r²SCAN gives ZrRh5Zn2 (I4/mmm) a reflectance (450 nm) of 61 %, a reflectance (550 nm) of 65 %, a reflectance (633 nm) of 63 % and a reflectance (650 nm) of 62 %.